Ca$_3$SbBO$_3$ [P6$_3$/mmc], oxygen-on-antimony antisite (OSb) by r2SCAN with HSE06 band edges → E$_{ZPL}$ (electron capture, initial charge +1) 1.51 eV, relaxation energy E$_{rel}$ (electron capture, initial charge +1) 0.68 eV, mean phonon energy ħω for electron capture at q = +1 39 meV, lower bound on the Huang–Rhys factor S for electron capture in charge state +1 17.2, classical barrier height E$_b$ for radiationless electron capture at defect charge +1 0.25 eV, free-to-bound emission peak (radiative electron capture, initial q = +1) 0.83 eV
zinc-blende Si$_{0.5}$Ge$_{0.5}$, silicon-site vacancy paired with a silicon-site vacancy (VSi–VSi), atomically ordered alloy by r²SCAN (remark: v_Si–v_Si(0) can rearrange into a lower defect; v_Si–v_Si(-2) can rearrange into a lower defect; v_Si–v_Si can rearrange into a lower defect) → transition level ε(2−/0) measured from the VBM 0.42 eV
bismuth zirconium oxide BiZrO$_4$ [P$\bar{1}$], (010) face, terminated by a half-occupied layer of O, with a half-occupied layer of O and Bi beneath, from the bulk band edges by r²SCAN → CBM depth below vacuum 4.3 eV
yttrium vanadium oxide Y$_6$VO$_{12}$ [R$\bar{3}$], (21$\bar{3}$1) face, O-terminated, with O and 2 O beneath by r²SCAN → direction-averaged surface stress (tensile positive) 1.7 N/m
hexagonal La2O3 [P-3m1], F on O's site next to Si on La's site by PBE0 → pair binding energy for F$_{O}^{+}$ + Si$_{La}^{+}$ -> (F$_{O}$-Si$_{La}$)$^{2+}$ (positive if bound) 0.24 eV, pair binding energy for F$_{O}^{+}$ + Si$_{La}^{-}$ -> (F$_{O}$-Si$_{La}$)$^{0}$ (positive if bound) 0.45 eV
tantalum nitride Ta$_2$N [P$\bar{3}$1m], dilute solid solution of indium by r²SCAN (remark: it replaces Ta; with a chemical potential of -0.39 eV for the replaced atom) → solution energy E$_{sol}$ (elemental solute reference) 2.85 eV
yttrium hafnium nitride Y$_4$HfN$_5$ [I4] by r²SCAN → electronic density of states N(E$_F$) with SO coupling 0.14 per eV per atom, atomisation energy per atom including spin-orbit effects 6.60 eV per atom
Mg2CdZn2Se5 [Imm2], (100) surface, ending in Mg2CdZn2Se5 over Mg2CdZn2Se5, from the bulk band edges by r2SCAN+rVV10 → CBM depth below vacuum 4.0 eV
yttrium copper telluride YCuTe$_2$ [P3m1], tellurium-site vacancy (VTe), growth environment in which the defect forms most readily, lattice site 1b (1/3, 2/3, 0.75) by r2SCAN+rVV10 with HSE06 band edges (remark: further charges may be stable) → formation energy with the Fermi level at midgap 2.96 eV
ordered Cd$_{0.25}$Zn$_{0.75}$Se [P$\bar{4}$m2], (100) face, CdZnSe$_2$-terminated, with Zn$_2$Se$_2$ beneath and, on the other side, Zn$_2$Se$_2$-terminated, with CdZnSe$_2$ beneath by r2SCAN+rVV10 → γ$_{avg}$ 0.52 J/m^2, directionally averaged mean tensile surface stress f 0.4 N/m
tetragonal double perovskite Sr$_2$GaSbO$_6$, lithium substituting for strontium (LiSr), in the growth limit that most favours this defect by r2SCAN with HSE06 band edges (remark: further charges may be stable) → formation energy with the Fermi level at midgap 2.25 eV
AgAuIn2O4 [P-6m2], Sr on Ag's site, in equilibrium with the phases into which the crystal would decompose by r2SCAN with HSE06 band edges (remark: further charges may be stable) → formation energy (charge +1, Fermi level at VBM) 3.12 eV
yttrium tantalum oxide Y$_3$TaO$_7$ [Cmcm], (001) face, Y$_2$O$_3$-terminated, with 2 O beneath, from the bulk band edges by r²SCAN → E$_{vac}$ − E$_{VBM}$ 4.7 eV
yttrium aluminum oxide YAlO$_3$ [Pnma], (100) face, terminated by 2 O, with Y beneath, from the bulk band edges by r²SCAN → CBM depth below vacuum 0.8 eV
CaMgSi$_2$O$_6$ [C2/c], oxygen-site vacancy (VO), 8f site at (0.13, 0.1, 0.69), most favorable growth conditions for the defect by r2SCAN with HSE06 band edges (remark: further charges may be stable) → formation energy (charge +2, Fermi level at VBM) -5.51 eV, formation energy (charge +1, Fermi level at VBM) -1.64 eV, formation energy (charge 0, Fermi level at VBM) 1.85 eV
SiO$_2$, sulfur–vacancy pair moving on the oxygen sublattice, α-quartz, charge state 0 by HSE (remark: At the highest saddle the closed shell isn't the lowest electronic state; this method missed its lab check) → E$_{mig}$ for diffusion along [0 0 1] 5.33 eV
c-In$_2$O$_3$, titanium substituting for indium paired with magnesium substituting for indium (TiIn–MgIn) by r²SCAN → transition level ε(0/+) measured from the VBM -0.05 eV
Li2Nb4O11 [C2/m] by r2SCAN+rVV10 → shortest Nb–O bond length 1.76 Å, shortest Li–O bond length 1.89 Å
cassiterite (SnO$_2$), zinc substituting for tin paired with antimony substituting for tin (ZnSn–SbSn) by HSE → transition level ε(+/2+) measured from the VBM 0.06 eV, transition level ε(+/2+) measured down from the CBM 2.78 eV, transition level ε(0/+) measured from the VBM 0.47 eV, transition level ε(0/+) measured down from the CBM 2.37 eV, transition level ε(−/0) measured from the VBM 0.94 eV, transition level ε(−/0) measured down from the CBM 1.90 eV
scheelite-type KTcO$_4$ [I4$_1$/a], strontium substituting for potassium (SrK) by r2SCAN with HSE06 band edges (remark: further charges may be stable; Its formation energy is below zero at every Fermi level, so either the crystal takes up this defect in bulk, or a competing phase that would limit it isn't listed) → E$_{ZPL}$ (hole capture, initial charge 0) 3.31 eV, Franck–Condon shift for hole capture at charge 0 0.82 eV, average phonon energy for hole capture in charge state 0 82 meV, HR factor S, lower limit (h⁺ capture, charge state 0) 10.0, classical barrier for nonradiative hole capture in charge state 0 1.88 eV, photoluminescence peak energy for radiative recombination of a valence-band hole with the defect in charge state 0 2.49 eV
Si2N2O [Cmc21], B on Si's site next to C on N's site by PBE0 (remark: B_Si–C_N(+2) has rearranged away from the named sites; the host may rearrange around B_Si–C_N(+2); B_Si–C_N can rearrange into a lower defect) → transition level ε(0/2+) measured from the VBM 1.43 eV
zinc indium gallium oxide ZnInGaO$_4$ [R3m], chromium substituting for gallium (CrGa) by DD-RSH-CAM → PL FWHM (300 K, electron capture, initial charge +1) 0.90 eV
copper mercury aluminum telluride CuHg$_2$AlTe$_4$ [Pmn2$_1$], (010) face, Hg$_2$Te$_2$-terminated, with CuAlTe$_2$ beneath, from the bulk band edges by HSE → E$_{vac}$ − E$_{VBM}$ 5.2 eV
GaP [F-43m], Br migration by the interstitial mechanism, zinc-blende, charge +1 by HSE → 3D migration energy barrier E$_m$ 1.09 eV
copper magnesium oxide CuMg$_9$O$_{10}$ [C2/m], (30$\bar{1}$) face, CuMg$_9$O$_{10}$-terminated, with CuMg$_9$O$_{10}$ beneath by r²SCAN → local magnetic moment of the topmost Cu atoms 0.67 Bohr magnetons
orthorhombic CaZrO3 [Pnma], interstitial H, in the growth that favours it most by r2SCAN with HSE06 band edges → formation energy with the Fermi level at midgap 0.71 eV
holmium boride HoB$_2$ [P6/mmm], (10$\bar{1}$0) face, terminated by a half-occupied layer of Ho, with B beneath by r²SCAN → direction-averaged surface stress (tensile positive) 1.8 N/m
ordered Hg$_{0.5}$Cd$_{0.5}$S [R3m], (11$\bar{2}$0) face, HgCdS$_2$-terminated, with HgCdS$_2$ beneath by r2SCAN+rVV10 → surface energy per unit area 0.5 J/m^2
aluminum tantalum oxide AlTaO$_4$ [C2/m], tantalum-site vacancy (VTa) by HSE → transition level ε(+/2+) measured from the VBM 0.60 eV, transition level ε(+/2+) measured down from the CBM 5.14 eV, transition level ε(0/+) measured from the VBM 1.51 eV, transition level ε(0/+) measured down from the CBM 4.24 eV, transition level ε(−/0) measured from the VBM 1.99 eV, transition level ε(−/0) measured down from the CBM 3.76 eV
4H-SiC, silicon-on-carbon antisite paired with oxygen substituting for carbon (SiC–OC) by r²SCAN → pair binding energy for O$_{C}^{2+}$ + Si$_{C}^{0}$ -> (O$_{C}$-Si$_{C}$)$^{2+}$ (positive if bound) 0.11 eV, pair binding energy for O$_{C}^{0}$ + Si$_{C}^{0}$ -> (O$_{C}$-Si$_{C}$)$^{0}$ (positive if bound) 1.39 eV
Rh$_{0.75}$W$_{0.25}$O$_2$ [P4$_2$/mnm], chemically disordered alloy by r2SCAN+U → mixing energy per atom (ΔE$_{mix}$) -93.2 meV/atom, interaction parameter of mixing Ω$_{mix}$ -1.491 eV per shared site, net spin magnetization 0.18 μB per atom, calculated density 8.01 g/cc, deviation from Vegard's law, (V − V$_{Vegard}$)/V$_{Vegard}$ 0.1 %
molybdenite (MoS$_2$) [P6$_3$/mmc], scandium substituting for molybdenum (ScMo) by HSE (remark: further charges may be stable) → transition level ε(−/0) measured from the VBM 0.11 eV, transition level ε(−/0) measured down from the CBM 1.34 eV, transition level ε(2−/−) measured from the VBM 0.96 eV, transition level ε(2−/−) measured down from the CBM 0.49 eV